Crystal, Space group, Case, Functional, Remark, Result
cubic Ag4 Cd1 O8 Zn1, "F-43m, no. 216", -, DFT-PBEsol, "doubtful: the cells may be in different spin or electronic states, so their differences needn't come from the stated change", reflectance at 589 nm 50.91 %; refractive index at 589 nm 2.799; extinction coefficient at 589 nm 2.894; refractive index at 193 nm 1.210; extinction coefficient at 193 nm 0.571
Mg4CuGa, I422, at 4 GPa, DFT-PBEsol, -, reflectance at 589 nm 81.40 %; refractive index at 589 nm 1.544; extinction coefficient at 589 nm 5.170; refractive index at 193 nm 0.323; extinction coefficient at 193 nm 1.664
trigonal Al2 As1 Ga1 N2, "P3m1, no. 156", -, DFT-PBEsol, -, reflectance at 589 nm 14.90 %; refractive index at 589 nm 2.161; extinction coefficient at 589 nm 0.407; refractive index at 193 nm 2.152; extinction coefficient at 193 nm 2.091
tetragonal Al2 Cu5, "I4/mmm, no. 139", 2.5 GPa, DFT-PBEsol, -, reflectance at 589 nm 65.41 %; refractive index at 589 nm 1.369; extinction coefficient at 589 nm 3.196; refractive index at 193 nm 1.260; extinction coefficient at 193 nm 1.946
tetragonal Ca1 N1 Rh1, "P4_2/mmc, no. 131", -, DFT-r2SCAN, doubtful, reflectance at 589 nm 57.23 %; refractive index at 589 nm 1.168; extinction coefficient at 589 nm 2.495
Sr4Ti4O11, Amm2, -, DFT-PBEsol, -, reflectance at 589 nm 11.85 %; refractive index at 589 nm 1.959; extinction coefficient at 589 nm 0.365; refractive index at 193 nm 1.940; extinction coefficient at 193 nm 0.850
monoclinic S3 Zr2, "C2/m, no. 12", under uniaxial strain of -2.25% in the [100] direction, DFT (LDA), -, reflectance at 589 nm 28.33 %; refractive index at 589 nm 1.900; extinction coefficient at 589 nm 1.481; refractive index at 193 nm 2.139; extinction coefficient at 193 nm 2.046
B2 PdIn, -, ε_biax = +1.2% in the (110) plane, DFT-r2SCAN, -, reflectance at 589 nm 45.66 %; refractive index at 589 nm 1.795; extinction coefficient at 589 nm 2.324; refractive index at 193 nm 1.581; extinction coefficient at 193 nm 2.202